Q: What does r2SCAN+SOC give for a neutral P vacancy (V_{P}) (next to 2 Mo, 1 P and 2 W) in monoclinic ordered W0.5Mo0.5P1.25As0.75 in Cm, No. 8 (36-atom cell, from the pure elements) (remark: doubtful: it includes the strain energy of another functional's geometry)?
A: The formation energy E_f is 3.6 eV.

Task: estimate the vdW-DF result for a neutral Sc vacancy (V_{Sc}) (site 4 of 4) in monoclinic ordered Sc0.875Ga0.125N in C2/m, No. 12 (32-atom cell, from the pure elements) (remark: doubtful: it includes the strain energy of another functional's geometry).
Answer: formation energy E_f 8.8 eV